| Formula | Space group | System | Theory | Result | experimental value |
|---|---|---|---|---|---|
| Ni₂In₂O₇ | Fd3̄m, cubic | - | DFT-r2SCAN | mass per unit volume 6.91 g/cm^3; decomposition energy ΔEd (compound minus competing phases) -31 meV per atom; cohesive energy 4.45 eV per atom | - |
| Cs₄SnSe₄ | P4̄3n, cubic | spin polarisation off | DFT-r2SCAN | mass per unit volume 4.10 g/cm^3; cohesive energy 3.04 eV per atom | - |
| Ca₆MgCu₂₂ | Fm3̄m, cubic | - | DFT-r2SCAN | mass per unit volume 6.01 g/cm^3; decomposition energy ΔEd (compound minus competing phases) 27 meV per atom; cohesive energy 3.53 eV per atom; DOS at the Fermi level 0.33 per eV per atom | - |
| Cu₂CdGaO₄ | I4̄2m, tetragonal | - | DFT-r2SCAN | mass per unit volume 6.86 g/cm^3; decomposition energy ΔEd (compound minus competing phases) 111 meV per atom; cohesive energy 4.01 eV per atom; DOS at the Fermi level 0.17 per eV per atom | - |
| TaPt2 | Pnma | - | DFT-r2SCAN | mass per unit volume 19.84 g/cm^3; decomposition energy ΔEd (compound minus competing phases) 145 meV per atom; cohesive energy 7.11 eV per atom; DOS at the Fermi level 0.63 per eV per atom | - |
| W₂TeSe₃ | P6₃/mmc, hexagonal | - | r2SCAN+rVV10 | mass per unit volume 9.20 g/cm^3; decomposition energy ΔEd (compound minus competing phases) 19 meV per atom; cohesive energy 5.04 eV per atom | - |
| MgAl₇Sb₈ | F4̄3m, cubic | - | DFT-r2SCAN | mass per unit volume 4.11 g/cm^3; decomposition energy ΔEd (compound minus competing phases) 55 meV per atom; cohesive energy 3.19 eV per atom; DOS at the Fermi level 0.34 per eV per atom | - |
| Ba₂WO₅ | Pnma, orthorhombic | - | DFT-r2SCAN | mass per unit volume 7.28 g/cm^3; decomposition energy ΔEd (compound minus competing phases) -23 meV per atom; cohesive energy 6.23 eV per atom | - |
| Cu₃PSe₂S₂ | P4̄2₁m, tetragonal | - | DFT-r2SCAN | mass per unit volume 4.91 g/cm^3; decomposition energy ΔEd (compound minus competing phases) 18 meV per atom; cohesive energy 3.53 eV per atom | - |
| rock-salt strontium telluride | - | - | DFT-r2SCAN | mass per unit volume 4.74 g/cm^3; decomposition energy ΔEd (compound minus competing phases) -338 meV per atom; cohesive energy 4.07 eV per atom | density = 4.83 g/cm³ (rock-salt), cohesive energy = 660 kJ/mol (heats of formation) |
| Mg₂Sn₃O₈ | P4₃32, cubic | - | DFT-r2SCAN | mass per unit volume 5.36 g/cm^3; decomposition energy ΔEd (compound minus competing phases) 56 meV per atom; cohesive energy 4.92 eV per atom | - |
| 1H-CaAlSi | P-6m2 | - | DFT-r2SCAN | mass per unit volume 2.36 g/cm^3; decomposition energy ΔEd (compound minus competing phases) -3 meV per atom; cohesive energy 3.89 eV per atom; DOS at the Fermi level 0.32 per eV per atom | - |
| LiBi3O5 | I23 | - | DFT-PBEsol | mass per unit volume 8.95 g/cm^3; decomposition energy ΔEd (compound minus competing phases) 68 meV per atom | - |
| Cr2VBO6 | Pna21 | - | DFT-r2SCAN | mass per unit volume 4.69 g/cm^3; decomposition energy ΔEd (compound minus competing phases) 22 meV per atom; cohesive energy 6.01 eV per atom | - |
| Mn₂Co₃Ni | Cmmm, orthorhombic | - | DFT-r2SCAN | mass per unit volume 8.24 g/cm^3; decomposition energy ΔEd (compound minus competing phases) 123 meV per atom; cohesive energy 4.27 eV per atom; DOS at the Fermi level 0.86 per eV per atom | - |
| tantala (Ta₂O₅) | C2/m, monoclinic | - | DFT-r2SCAN | mass per unit volume 7.59 g/cm^3; decomposition energy ΔEd (compound minus competing phases) 13 meV per atom; cohesive energy 7.34 eV per atom | Ta2O5 (rhombic): density = 8.2 g/cm³, cohesive energy = 7.1745 eV per atom (0 K) |
| Ba₂ScWO₆ | R3̄m, rhombohedral | - | r2SCAN+U | mass per unit volume 7.22 g/cm^3; decomposition energy ΔEd (compound minus competing phases) 14 meV per atom | - |
| Be6BN4 | P-3m1 | - | DFT-r2SCAN | mass per unit volume 2.68 g/cm^3; decomposition energy ΔEd (compound minus competing phases) 215 meV per atom; cohesive energy 5.28 eV per atom; DOS at the Fermi level 0.05 per eV per atom | - |
| Ba₇Hf₄O₁₃(O₂)₂ | P2₁/c, monoclinic | - | r2SCAN+rVV10 | mass per unit volume 7.31 g/cm^3; decomposition energy ΔEd (compound minus competing phases) 31 meV per atom; cohesive energy 6.54 eV per atom | - |
| B₂ONH | C2/m, monoclinic | - | r2SCAN+rVV10 | mass per unit volume 1.77 g/cm^3; decomposition energy ΔEd (compound minus competing phases) 90 meV per atom; cohesive energy 5.88 eV per atom | - |
| Pd₃Hg | I4/mmm, tetragonal | - | DFT-r2SCAN | mass per unit volume 13.39 g/cm^3; decomposition energy ΔEd (compound minus competing phases) -20 meV per atom; cohesive energy 3.36 eV per atom; DOS at the Fermi level 0.56 per eV per atom | - |
| TlAc3O6 | R-3 | - | DFT-r2SCAN | mass per unit volume 8.58 g/cm^3; decomposition energy ΔEd (compound minus competing phases) 61 meV per atom; cohesive energy 5.83 eV per atom | - |
| Nb₃Mo₃Tc | Pnma, orthorhombic | - | DFT-r2SCAN | mass per unit volume 9.64 g/cm^3; decomposition energy ΔEd (compound minus competing phases) 1 meV per atom; cohesive energy 6.28 eV per atom; DOS at the Fermi level 0.39 per eV per atom | - |
| OsIr2 | Immm | - | r2SCAN+rVV10 | mass per unit volume 22.70 g/cm^3; decomposition energy ΔEd (compound minus competing phases) 1 meV per atom; cohesive energy 7.93 eV per atom; DOS at the Fermi level 0.68 per eV per atom | - |